Computed values

a mean-field microkinetic model on RPBE//rev-vdW-DF2 (worse than guessing on published processes) gives the Rh(hfac)(CO)2/O3/H2 thermal ALD process for Rh on Rh(100) (doses: 10 Pa for 2 s then 100 Pa for 10 s then 100 Pa for 10 s, with 5 s purges, hfac: hexafluoroacetylacetonate) (remark: this model missed its lab check; the model has no sink for the precursor's carbon, so any that stays limits growth; saturation is unsure, as dense layers rebuild the surface; no growth of Rh; that may be false, as this functional puts deposition too far uphill) a net Rh atom uptake per ALD cycle at 100 °C of 0.019 atoms/nm².